DFT results

- orthorhombic Ag₆BaLa₅ in Cmmm: r2SCAN meta-GGA L* 77, redness (a*) -7, CIELAB b* (+ yellow, − blue) 10, C*_ab 12
- tetragonal GaGeIr₄Zn₂ in P4/mmm: r2SCAN meta-GGA shear modulus 96.3 GPa, Young's modulus 256 GPa, Poisson's ratio ν 0.33, density ρ 15.9 g/cc, B 247 GPa, elastic anisotropy (universal index) 0.00
- orthorhombic C₃Na₃O₉Y in Ama2: r2SCAN meta-GGA first-order pressure coefficient of the electronic gap 45.5 meV/GPa, computed band gap volume deformation potential -3.13 eV, B 68.7 GPa
- monoclinic Ba₂F₈Hf in Cm: r2SCAN meta-GGA electron DOS effective mass 3.4 m₀, N_c at room temperature 1.6e+20 per cm³, spacing of the two lowest CBs 0.41 eV, effective mass of a hole (m*_h) 18 m₀, density of states effective mass of holes 20 m₀, effective DOS N_v (T = 300 K) 2.3e+21 per cm³
- tetragonal MgMnS₄Zn₂ in I4̄2m: r2SCAN meta-GGA S-site V_zz -3.89 ×10²¹ V/m², S quadrupolar asymmetry parameter η_Q 0.86, magnitude of e²qQ/h at the S site 6.53 MHz, highest NQR transition frequency for S 3.65 MHz
- monoclinic K₂PuTe₄Ti in P2/m: HSE06 hybrid DFT computed direct band gap 1.38 eV
- trigonal Sn₂TaTi₃ in P3̄m1: r2SCAN meta-GGA average volume per atom 18 Å^3/atom
- triclinic C₃₀H₃₈N₄O₆S₂ in P1̄: r2SCAN+rVV10 average QTAIM atomic volume of C 10.5 Å³, average QTAIM atomic volume of H 5.7 Å³, average QTAIM atomic volume of O 18.4 Å³, average QTAIM atomic volume of N 13.3 Å³, average QTAIM atomic volume of S 5.2 Å³